Task: estimate the HSE06 result for CaMg3F8 (No. 71).
Answer: average distance between Ca and its 6 nearest neighbours 2.210 Å

Q: What does r²SCAN give for SrCaLa2Ag2Te6 (Pm)?
A: The average distance between Ca and its 6 nearest neighbours is 3.200 Å and the average distance between Sr and its 6 nearest neighbours is 3.281 Å.

Q: What does HSE06 give for SrCaYAgSe4 (No. 10)?
A: The average distance between Ca and its 6 nearest neighbours is 2.966 Å and the average distance between Sr and its 6 nearest neighbours is 3.082 Å.